Relaxed structures from a DFT study of N at the Σ9 (114)[1-10] symmetric tilt grain boundary in bcc W

They can include metastable forms and reference structures, such as a clean host or a free molecule. Learned potentials proposed many of the starting structures, and made any amorphous part.

A periodic cell (NW136), relaxed in r2SCAN with the first 16 atoms held:
137
Lattice="8.9633 0 0 0 9.507 0 0 0 26.0919" pbc="T T T"
W 3.361 2.418 0.053
W 7.843 2.418 0.053
W 1.12 7.172 0.053
W 5.602 7.172 0.053
W 1.12 4.507 0.353
W 5.602 4.507 0.353
W 3.361 9.26 0.353
W 7.843 9.26 0.353
W 1.12 1.887 1.449
W 5.602 1.887 1.449
W 3.361 6.64 1.449
W 7.843 6.64 1.449
W 1.12 1.801 24.786
W 5.602 1.801 24.786
W 3.361 6.554 24.786
W 7.843 6.554 24.786
W 3.361 4.04 2.118
W 7.843 4.04 2.117
W 1.121 8.794 2.115
W 5.602 8.794 2.116
W 3.361 1.346 2.86
W 7.843 1.345 2.86
W 1.12 6.099 2.862
W 5.602 6.1 2.863
W 1.12 3.477 3.603
W 5.602 3.477 3.603
W 3.361 8.231 3.603
W 7.843 8.23 3.603
W 1.121 0.816 4.365
W 5.602 0.815 4.364
W 3.361 5.569 4.363
W 7.842 5.569 4.363
W 3.361 2.939 5.092
W 7.843 2.939 5.092
W 1.12 7.692 5.091
W 5.602 7.691 5.091
W 3.362 0.299 5.84
W 7.843 0.3 5.84
W 1.121 5.051 5.841
W 5.602 5.053 5.843
W 1.121 2.41 6.59
W 5.602 2.412 6.593
W 3.361 7.164 6.595
W 7.844 7.164 6.594
W 3.36 4.521 7.338
W 7.844 4.521 7.338
W 1.12 9.276 7.343
W 5.602 9.272 7.34
W 3.363 1.888 8.075
W 7.841 1.888 8.075
W 1.12 6.64 8.078
W 5.602 6.64 8.078
W 1.121 3.998 8.818
W 5.602 4.011 8.819
W 3.362 8.758 8.814
W 7.843 8.758 8.815
W 1.12 1.336 9.581
W 5.602 1.341 9.575
W 3.355 6.098 9.588
W 7.849 6.098 9.587
W 3.361 3.474 10.334
W 7.841 3.474 10.333
W 1.12 8.241 10.347
W 5.602 8.229 10.348
W 3.364 0.765 11.012
W 7.84 0.765 11.013
W 1.119 5.537 10.999
W 5.602 5.524 11.02
W 5.601 2.935 11.73
W 3.363 7.702 11.739
W 7.842 7.701 11.74
W 1.119 2.932 11.753
W 3.4 2.278 13.096
W 7.803 2.279 13.096
N 1.122 4.883 13.126
W 1.122 7.089 13.112
W 5.603 7.059 13.115
W 5.601 0.231 13.35
W 3.307 4.923 13.264
W 7.901 4.925 13.266
W 1.119 0.277 13.397
W 1.121 2.884 14.476
W 5.602 2.889 14.494
W 3.369 7.633 14.501
W 7.838 7.633 14.501
W 3.362 0.719 15.182
W 7.843 0.719 15.182
W 1.122 5.508 15.245
W 5.603 5.48 15.194
W 3.362 3.426 15.901
W 7.844 3.426 15.9
W 1.122 8.179 15.909
W 5.603 8.171 15.914
W 1.122 1.287 16.646
W 5.603 1.287 16.65
W 3.36 6.04 16.658
W 7.847 6.04 16.658
W 1.121 3.935 17.421
W 5.603 3.945 17.415
W 3.362 8.697 17.421
W 7.843 8.697 17.421
W 3.364 1.82 18.145
W 7.841 1.82 18.145
W 1.121 6.576 18.158
W 5.603 6.575 18.154
W 3.361 4.455 18.895
W 7.843 4.454 18.895
W 1.121 9.212 18.896
W 5.602 9.21 18.897
W 1.12 2.34 19.649
W 5.602 2.343 19.644
W 3.361 7.097 19.648
W 7.843 7.098 19.648
W 3.361 0.233 20.394
W 7.843 0.233 20.394
W 1.12 4.985 20.397
W 5.602 4.986 20.397
W 3.362 2.863 21.131
W 7.842 2.864 21.132
W 1.121 7.618 21.134
W 5.603 7.618 21.133
W 1.121 0.742 21.869
W 5.603 0.741 21.87
W 3.362 5.494 21.87
W 7.843 5.494 21.87
W 1.12 3.402 22.637
W 5.602 3.402 22.637
W 3.361 8.156 22.637
W 7.843 8.156 22.638
W 3.361 1.267 23.399
W 7.843 1.267 23.399
W 1.12 6.018 23.402
W 5.602 6.02 23.399
W 3.363 3.975 24.072
W 7.843 3.975 24.072
W 1.122 8.731 24.076
W 5.603 8.731 24.074

A slab (NW136), relaxed in r2SCAN with the first 16 atoms held:
137
Lattice="8.9633 0 0 0 9.507 0 0 0 37.62" pbc="T T F"
W 1.118 1.803 18.178
W 5.6 1.803 18.178
W 3.359 6.556 18.178
W 7.84 6.556 18.178
W 3.359 2.422 19.539
W 7.84 2.422 19.539
W 1.118 7.175 19.539
W 5.6 7.175 19.539
W 1.118 4.515 19.801
W 5.6 4.515 19.801
W 3.359 9.269 19.801
W 7.84 9.269 19.801
W 1.118 1.886 20.932
W 5.6 1.886 20.932
W 3.359 6.64 20.932
W 7.84 6.64 20.932
N 1.113 1.85 6.001
W 3.135 2.328 6.455
W 8.051 2.325 6.455
W 1.109 7.115 6.496
W 5.595 7.15 6.509
W 1.114 0.127 7.096
W 5.596 0.179 7.141
W 3.36 4.844 7.163
W 7.832 4.844 7.161
W 5.597 2.854 7.707
W 3.35 7.609 7.776
W 7.844 7.611 7.778
W 1.114 2.912 7.897
W 3.35 0.748 8.51
W 7.844 0.748 8.513
W 1.115 5.535 8.525
W 5.597 5.508 8.493
W 3.383 3.421 9.318
W 7.813 3.422 9.317
W 1.116 8.164 9.341
W 5.597 8.185 9.315
W 5.597 1.306 10.044
W 1.115 1.286 10.06
W 3.365 6.056 10.052
W 7.829 6.056 10.053
W 1.116 3.932 10.808
W 5.597 3.927 10.795
W 3.356 8.68 10.797
W 7.839 8.68 10.797
W 3.359 1.803 11.535
W 7.835 1.803 11.535
W 1.115 6.562 11.537
W 5.597 6.562 11.528
W 3.357 4.454 12.287
W 7.838 4.454 12.286
W 1.116 9.203 12.301
W 5.597 9.208 12.286
W 1.117 2.343 13.044
W 5.598 2.345 13.043
W 3.359 7.098 13.044
W 7.838 7.098 13.044
W 3.359 0.23 13.773
W 7.839 0.23 13.773
W 1.117 4.982 13.779
W 5.598 4.983 13.773
W 3.357 2.863 14.52
W 7.839 2.863 14.521
W 1.117 7.616 14.522
W 5.598 7.617 14.52
W 1.116 0.738 15.265
W 5.598 0.738 15.262
W 3.359 5.492 15.261
W 7.837 5.491 15.261
W 1.116 3.401 16.028
W 5.598 3.401 16.027
W 3.358 8.154 16.029
W 7.838 8.154 16.03
W 3.358 1.265 16.785
W 7.838 1.265 16.786
W 1.116 6.019 16.79
W 5.598 6.018 16.786
W 3.359 3.976 17.465
W 7.84 3.977 17.465
W 1.118 8.73 17.468
W 5.599 8.731 17.468
W 3.359 4.044 21.6
W 7.84 4.044 21.601
W 1.118 8.797 21.601
W 5.599 8.797 21.601
W 3.358 1.349 22.343
W 7.84 1.349 22.343
W 1.117 6.102 22.343
W 5.599 6.102 22.344
W 1.117 3.485 23.084
W 5.599 3.485 23.084
W 3.358 8.238 23.084
W 7.839 8.238 23.084
W 1.118 0.824 23.85
W 5.599 0.824 23.85
W 3.359 5.578 23.85
W 7.84 5.578 23.851
W 3.358 2.948 24.574
W 7.84 2.948 24.574
W 1.117 7.702 24.574
W 5.599 7.702 24.574
W 3.358 0.308 25.32
W 7.839 0.308 25.32
W 1.117 5.061 25.32
W 5.598 5.061 25.321
W 1.116 2.42 26.071
W 5.598 2.42 26.071
W 3.357 7.173 26.071
W 7.838 7.173 26.071
W 3.357 4.537 26.821
W 7.839 4.537 26.821
W 1.116 9.29 26.821
W 5.598 9.29 26.821
W 3.357 1.912 27.556
W 7.838 1.912 27.556
W 1.116 6.666 27.556
W 5.597 6.666 27.556
W 1.116 4.037 28.29
W 5.598 4.037 28.29
W 3.357 8.79 28.29
W 7.839 8.79 28.29
W 1.116 1.366 29.101
W 5.597 1.366 29.101
W 3.356 6.12 29.101
W 7.838 6.12 29.101
W 3.357 3.467 29.841
W 7.839 3.467 29.841
W 1.116 8.22 29.841
W 5.598 8.22 29.841
W 3.354 0.738 30.454
W 7.836 0.738 30.454
W 1.114 5.492 30.454
W 5.595 5.492 30.454
W 1.113 2.982 31.109
W 5.595 2.982 31.109
W 3.354 7.735 31.109
W 7.836 7.735 31.109

A slab (NW136), relaxed in r2SCAN with the first 16 atoms held:
137
Lattice="8.9633 0 0 0 9.507 0 0 0 37.62" pbc="T T F"
W 1.118 1.803 18.178
W 5.6 1.803 18.178
W 3.359 6.556 18.178
W 7.84 6.556 18.178
W 3.359 2.422 19.539
W 7.84 2.422 19.539
W 1.118 7.175 19.539
W 5.6 7.175 19.539
W 1.118 4.515 19.801
W 5.6 4.515 19.801
W 3.359 9.269 19.801
W 7.84 9.269 19.801
W 1.118 1.886 20.932
W 5.6 1.886 20.932
W 3.359 6.64 20.932
W 7.84 6.64 20.932
N 7.822 3.95 5.496
W 7.83 2.32 6.441
W 3.347 2.368 6.524
W 1.113 7.106 6.509
W 5.582 7.106 6.507
W 7.833 5.058 7.009
W 1.088 0.139 7.158
W 5.615 0.137 7.158
W 3.351 4.887 7.173
W 1.113 2.84 7.803
W 5.591 2.84 7.802
W 3.352 7.604 7.784
W 7.833 7.651 7.792
W 3.352 0.751 8.515
W 1.114 5.511 8.517
W 5.59 5.512 8.515
W 7.834 0.7 8.559
W 3.354 3.42 9.326
W 7.834 3.407 9.282
W 1.122 8.171 9.32
W 5.586 8.171 9.319
W 7.834 6.047 10.037
W 1.117 1.303 10.053
W 5.587 1.302 10.052
W 3.353 6.051 10.069
W 1.104 3.928 10.794
W 5.603 3.928 10.793
W 3.354 8.681 10.803
W 7.835 8.686 10.802
W 3.353 1.808 11.535
W 7.834 1.811 11.532
W 1.11 6.558 11.534
W 5.596 6.558 11.534
W 3.353 4.452 12.289
W 7.836 4.451 12.283
W 1.112 9.204 12.293
W 5.596 9.204 12.293
W 1.114 2.345 13.04
W 5.596 2.345 13.04
W 3.355 7.096 13.046
W 7.837 7.092 13.044
W 3.355 0.23 13.776
W 7.837 0.23 13.775
W 1.115 4.981 13.774
W 5.596 4.981 13.773
W 3.356 2.862 14.521
W 7.837 2.863 14.519
W 1.114 7.616 14.521
W 5.596 7.617 14.52
W 1.114 0.738 15.263
W 5.597 0.738 15.263
W 3.355 5.491 15.262
W 7.836 5.493 15.26
W 1.115 3.401 16.027
W 5.597 3.401 16.027
W 3.356 8.154 16.03
W 7.838 8.154 16.029
W 3.356 1.266 16.787
W 7.838 1.266 16.787
W 1.115 6.018 16.787
W 5.597 6.018 16.787
W 3.358 3.977 17.466
W 7.84 3.977 17.467
W 1.117 8.73 17.466
W 5.599 8.73 17.465
W 3.359 4.044 21.601
W 7.841 4.044 21.601
W 1.118 8.797 21.601
W 5.6 8.797 21.601
W 3.358 1.349 22.343
W 7.839 1.349 22.343
W 1.117 6.103 22.344
W 5.599 6.102 22.344
W 1.117 3.485 23.084
W 5.599 3.485 23.084
W 3.358 8.238 23.084
W 7.84 8.238 23.084
W 1.118 0.825 23.851
W 5.599 0.825 23.851
W 3.359 5.578 23.851
W 7.84 5.578 23.851
W 3.358 2.948 24.574
W 7.84 2.948 24.574
W 1.118 7.702 24.574
W 5.599 7.702 24.574
W 3.358 0.308 25.321
W 7.839 0.308 25.321
W 1.117 5.061 25.321
W 5.598 5.061 25.321
W 1.116 2.42 26.072
W 5.598 2.42 26.072
W 3.357 7.173 26.072
W 7.839 7.173 26.072
W 3.357 4.537 26.822
W 7.839 4.537 26.822
W 1.116 9.29 26.822
W 5.598 9.29 26.822
W 3.357 1.912 27.557
W 7.838 1.912 27.557
W 1.116 6.666 27.557
W 5.597 6.666 27.557
W 1.117 4.037 28.29
W 5.598 4.037 28.29
W 3.357 8.79 28.29
W 7.839 8.79 28.291
W 1.116 1.366 29.102
W 5.597 1.366 29.102
W 3.356 6.12 29.102
W 7.838 6.12 29.102
W 3.357 3.467 29.841
W 7.839 3.467 29.841
W 1.116 8.22 29.841
W 5.598 8.22 29.841
W 3.354 0.738 30.454
W 7.836 0.738 30.454
W 1.114 5.492 30.454
W 5.595 5.492 30.454
W 1.114 2.981 31.11
W 5.595 2.981 31.11
W 3.354 7.735 31.11
W 7.836 7.735 31.11

A slab (NW135), relaxed in r2SCAN with the first 16 atoms held:
136
Lattice="8.9633 0 0 0 9.507 0 0 0 37.62" pbc="T T F"
W 1.118 1.803 18.178
W 5.6 1.803 18.178
W 3.359 6.556 18.178
W 7.84 6.556 18.178
W 3.359 2.422 19.539
W 7.84 2.422 19.539
W 1.118 7.175 19.539
W 5.6 7.175 19.539
W 1.118 4.515 19.801
W 5.6 4.515 19.801
W 3.359 9.269 19.801
W 7.84 9.269 19.801
W 1.118 1.886 20.932
W 5.6 1.886 20.932
W 3.359 6.64 20.932
W 7.84 6.64 20.932
W 3.35 2.368 6.506
W 7.832 2.368 6.506
W 1.11 7.122 6.506
W 5.591 7.122 6.506
W 1.113 0.128 7.16
W 5.594 0.128 7.16
W 3.353 4.881 7.16
W 7.835 4.881 7.16
W 1.114 2.857 7.777
W 5.596 2.857 7.777
W 3.355 7.611 7.777
W 7.836 7.611 7.777
W 3.354 0.754 8.512
W 7.836 0.754 8.512
W 1.114 5.508 8.512
W 5.595 5.508 8.512
W 3.356 3.424 9.324
W 7.837 3.424 9.324
W 1.115 8.177 9.324
W 5.596 8.178 9.324
W 1.114 1.3 10.058
W 5.595 1.3 10.058
W 3.355 6.054 10.058
W 7.836 6.054 10.058
W 1.115 3.927 10.8
W 5.596 3.927 10.8
W 3.356 8.68 10.8
W 7.837 8.68 10.8
W 3.355 1.804 11.535
W 7.836 1.804 11.535
W 1.114 6.558 11.535
W 5.596 6.558 11.535
W 3.356 4.452 12.291
W 7.837 4.452 12.291
W 1.115 9.206 12.291
W 5.597 9.205 12.291
W 1.116 2.344 13.045
W 5.598 2.344 13.046
W 3.357 7.097 13.046
W 7.838 7.097 13.045
W 3.357 0.229 13.774
W 7.839 0.229 13.774
W 1.117 4.982 13.774
W 5.598 4.982 13.774
W 3.357 2.862 14.522
W 7.838 2.862 14.522
W 1.116 7.616 14.522
W 5.598 7.616 14.522
W 1.116 0.737 15.263
W 5.597 0.737 15.263
W 3.357 5.491 15.263
W 7.838 5.491 15.263
W 1.116 3.4 16.029
W 5.598 3.4 16.029
W 3.357 8.154 16.03
W 7.838 8.154 16.029
W 3.357 1.265 16.787
W 7.839 1.264 16.787
W 1.116 6.018 16.787
W 5.598 6.018 16.787
W 3.358 3.977 17.467
W 7.841 3.977 17.467
W 1.118 8.73 17.468
W 5.599 8.73 17.467
W 3.359 4.043 21.6
W 7.841 4.044 21.6
W 1.119 8.8 21.599
W 5.6 8.798 21.602
W 3.358 1.349 22.344
W 7.84 1.349 22.344
W 1.118 6.106 22.341
W 5.599 6.102 22.343
W 1.118 3.483 23.084
W 5.599 3.482 23.082
W 3.359 8.241 23.083
W 7.839 8.241 23.083
W 3.362 5.579 23.847
W 7.837 5.579 23.847
W 1.118 0.822 23.851
W 5.6 0.824 23.854
W 3.363 2.945 24.573
W 7.837 2.945 24.573
W 1.118 7.705 24.567
W 5.599 7.704 24.572
W 3.354 0.309 25.329
W 7.844 0.309 25.329
W 1.118 5.068 25.303
W 5.599 5.06 25.318
W 1.117 2.412 26.072
W 5.599 2.416 26.078
W 3.355 7.176 26.064
W 7.843 7.176 26.065
W 3.366 4.535 26.805
W 7.831 4.536 26.805
W 5.599 9.284 26.823
W 1.117 9.316 26.854
W 1.116 6.686 27.543
W 3.352 1.919 27.584
W 7.846 1.92 27.584
W 5.597 6.654 27.554
W 1.117 4.057 28.181
W 5.6 4.016 28.304
W 3.358 8.784 28.301
W 7.84 8.784 28.301
W 5.598 1.359 29.089
W 3.346 6.092 29.087
W 7.851 6.092 29.088
W 1.116 1.395 29.212
W 1.117 8.204 29.849
W 5.598 8.175 29.841
W 3.293 3.413 29.855
W 7.904 3.41 29.857
N 1.115 3.412 30.227
W 1.115 5.474 30.382
W 5.596 5.461 30.445
W 3.425 0.664 30.458
W 7.77 0.662 30.458
W 5.595 2.955 31.093
W 3.35 7.657 31.109
W 7.843 7.653 31.107

A slab (NW136), relaxed in r2SCAN with the first 16 atoms held:
137
Lattice="8.9633 0 0 0 9.507 0 0 0 37.62" pbc="T T F"
W 1.118 1.803 18.178
W 5.6 1.803 18.178
W 3.359 6.556 18.178
W 7.84 6.556 18.178
W 3.359 2.422 19.539
W 7.84 2.422 19.539
W 1.118 7.175 19.539
W 5.6 7.175 19.539
W 1.118 4.515 19.801
W 5.6 4.515 19.801
W 3.359 9.269 19.801
W 7.84 9.269 19.801
W 1.118 1.886 20.932
W 5.6 1.886 20.932
W 3.359 6.64 20.932
W 7.84 6.64 20.932
W 3.349 2.368 6.505
W 7.831 2.368 6.505
W 1.109 7.122 6.505
W 5.59 7.122 6.505
W 1.112 0.128 7.159
W 5.593 0.128 7.16
W 3.352 4.881 7.159
W 7.834 4.881 7.159
W 1.113 2.857 7.776
W 5.595 2.857 7.776
W 3.354 7.611 7.776
W 7.836 7.611 7.776
W 3.354 0.754 8.511
W 7.835 0.754 8.511
W 1.113 5.508 8.511
W 5.594 5.508 8.511
W 3.355 3.424 9.323
W 7.837 3.424 9.323
W 1.114 8.177 9.323
W 5.596 8.177 9.323
W 1.113 1.3 10.057
W 5.595 1.3 10.057
W 3.354 6.053 10.057
W 7.836 6.054 10.057
W 1.114 3.927 10.799
W 5.596 3.927 10.799
W 3.355 8.681 10.799
W 7.837 8.681 10.799
W 3.354 1.804 11.535
W 7.836 1.804 11.535
W 1.114 6.558 11.535
W 5.595 6.558 11.535
W 3.355 4.452 12.291
W 7.837 4.452 12.291
W 1.115 9.205 12.291
W 5.596 9.205 12.291
W 1.116 2.344 13.045
W 5.597 2.344 13.045
W 3.356 7.097 13.045
W 7.838 7.097 13.045
W 3.357 0.229 13.774
W 7.839 0.229 13.774
W 1.116 4.982 13.774
W 5.598 4.982 13.774
W 3.356 2.862 14.521
W 7.838 2.862 14.521
W 1.115 7.616 14.522
W 5.597 7.616 14.521
W 1.115 0.737 15.263
W 5.597 0.737 15.263
W 3.356 5.491 15.263
W 7.838 5.491 15.263
W 1.116 3.4 16.029
W 5.597 3.4 16.029
W 3.357 8.154 16.029
W 7.838 8.154 16.029
W 3.357 1.265 16.787
W 7.838 1.264 16.787
W 1.116 6.018 16.787
W 5.598 6.018 16.787
W 3.358 3.977 17.467
W 7.84 3.977 17.466
W 1.118 8.73 17.467
W 5.599 8.73 17.467
W 3.359 4.045 21.601
W 7.841 4.046 21.601
W 1.119 8.797 21.597
W 5.601 8.798 21.6
W 3.359 1.349 22.341
W 7.841 1.349 22.343
W 1.118 6.103 22.346
W 5.6 6.103 22.345
W 1.119 3.487 23.082
W 5.6 3.486 23.082
W 3.359 8.239 23.082
W 7.84 8.239 23.081
W 1.119 0.826 23.847
W 5.602 0.827 23.849
W 3.359 5.578 23.851
W 7.841 5.576 23.854
W 3.362 2.951 24.576
W 7.84 2.953 24.575
W 1.118 7.697 24.573
W 5.601 7.704 24.573
W 3.362 0.309 25.312
W 7.841 0.311 25.321
W 1.118 5.06 25.331
W 5.6 5.065 25.325
W 1.118 2.42 26.061
W 5.602 2.429 26.072
W 3.359 7.176 26.072
W 7.841 7.174 26.072
W 3.354 4.54 26.827
W 7.842 4.531 26.842
W 1.123 9.28 26.805
W 5.601 9.291 26.823
W 3.373 1.913 27.558
W 7.834 1.924 27.554
W 1.117 6.658 27.57
W 5.592 6.668 27.551
W 1.121 4.02 28.311
W 5.601 4.047 28.298
W 3.361 8.786 28.281
W 7.844 8.795 28.285
W 1.118 1.323 29.012
W 5.625 1.381 29.088
W 3.365 6.128 29.103
W 7.822 6.152 29.088
W 3.353 3.458 29.841
W 1.134 8.229 29.844
W 5.591 8.242 29.849
W 7.862 3.483 29.951
W 7.876 0.734 30.447
W 5.572 5.514 30.445
W 3.385 0.787 30.482
W 1.041 5.477 30.495
W 5.563 2.991 31.104
W 3.372 7.752 31.108
W 7.835 7.762 31.104
W 1.216 2.526 31.208
N 0.16 4.125 31.532

A slab (NW136), relaxed in r2SCAN with the first 16 atoms held:
137
Lattice="8.9633 0 0 0 9.507 0 0 0 37.62" pbc="T T F"
W 1.118 1.803 18.178
W 5.6 1.803 18.178
W 3.359 6.556 18.178
W 7.84 6.556 18.178
W 3.359 2.422 19.539
W 7.84 2.422 19.539
W 1.118 7.175 19.539
W 5.6 7.175 19.539
W 1.118 4.515 19.801
W 5.6 4.515 19.801
W 3.359 9.269 19.801
W 7.84 9.269 19.801
W 1.118 1.886 20.932
W 5.6 1.886 20.932
W 3.359 6.64 20.932
W 7.84 6.64 20.932
W 3.354 2.368 6.505
W 7.836 2.368 6.505
W 1.113 7.121 6.505
W 5.595 7.121 6.505
W 1.116 0.127 7.159
W 5.598 0.127 7.159
W 3.357 4.88 7.159
W 7.839 4.88 7.159
W 1.118 2.857 7.775
W 5.599 2.857 7.775
W 3.358 7.61 7.776
W 7.84 7.61 7.776
W 3.358 0.753 8.51
W 7.84 0.753 8.51
W 1.117 5.507 8.511
W 5.599 5.507 8.511
W 3.359 3.423 9.323
W 7.841 3.423 9.323
W 1.119 8.177 9.322
W 5.6 8.177 9.322
W 1.117 1.299 10.057
W 5.599 1.299 10.057
W 3.358 6.053 10.057
W 7.84 6.053 10.057
W 1.118 3.926 10.799
W 5.6 3.926 10.799
W 3.359 8.68 10.799
W 7.841 8.68 10.799
W 3.358 1.804 11.534
W 7.84 1.804 11.534
W 1.117 6.557 11.534
W 5.599 6.557 11.534
W 3.359 4.451 12.291
W 7.84 4.451 12.291
W 1.118 9.205 12.291
W 5.6 9.205 12.291
W 1.119 2.343 13.045
W 5.6 2.343 13.045
W 3.36 7.097 13.045
W 7.841 7.097 13.045
W 3.36 0.229 13.774
W 7.841 0.228 13.773
W 1.119 4.982 13.773
W 5.601 4.982 13.773
W 3.359 2.862 14.521
W 7.841 2.862 14.521
W 1.118 7.615 14.521
W 5.6 7.616 14.521
W 1.118 0.737 15.263
W 5.599 0.737 15.262
W 3.358 5.49 15.263
W 7.84 5.49 15.263
W 1.118 3.4 16.029
W 5.599 3.4 16.029
W 3.358 8.154 16.029
W 7.84 8.153 16.029
W 3.358 1.264 16.787
W 7.84 1.264 16.786
W 1.117 6.018 16.787
W 5.599 6.018 16.787
W 3.36 3.977 17.466
W 7.842 3.976 17.467
W 1.119 8.73 17.467
W 5.601 8.73 17.467
W 3.359 4.044 21.601
W 7.841 4.043 21.602
W 1.12 8.797 21.601
W 5.598 8.797 21.601
W 3.358 1.348 22.344
W 7.84 1.347 22.34
W 1.119 6.101 22.344
W 5.598 6.101 22.344
W 1.117 3.483 23.084
W 5.599 3.483 23.084
W 3.358 8.238 23.085
W 7.839 8.237 23.084
W 7.84 5.574 23.846
W 1.119 0.823 23.852
W 5.598 0.823 23.852
W 3.358 5.575 23.851
W 3.358 2.947 24.576
W 7.84 2.944 24.575
W 1.119 7.7 24.575
W 5.598 7.699 24.574
W 3.357 0.307 25.326
W 7.839 0.302 25.31
W 1.117 5.061 25.325
W 5.598 5.06 25.325
W 1.119 2.415 26.071
W 5.595 2.415 26.071
W 3.357 7.173 26.077
W 7.839 7.174 26.068
W 3.357 4.533 26.826
W 7.839 4.538 26.812
W 1.116 9.286 26.824
W 5.599 9.285 26.824
W 3.357 1.914 27.57
W 7.839 1.894 27.555
W 1.125 6.663 27.561
W 5.59 6.663 27.56
W 1.142 4.029 28.295
W 5.572 4.029 28.296
W 3.357 8.793 28.299
W 7.84 8.772 28.272
W 1.11 1.355 29.102
W 5.604 1.355 29.099
W 3.357 6.115 29.12
W 7.838 6.141 29.087
W 7.838 3.517 29.72
W 1.111 8.213 29.84
W 5.604 8.215 29.839
W 3.356 3.461 29.91
W 7.837 0.733 30.519
W 3.357 0.783 30.472
W 1.119 5.45 30.452
W 5.592 5.45 30.452
W 7.835 7.721 31.118
W 3.359 7.758 31.106
W 0.896 2.936 31.159
W 5.812 2.933 31.159
N 7.834 2.453 31.614
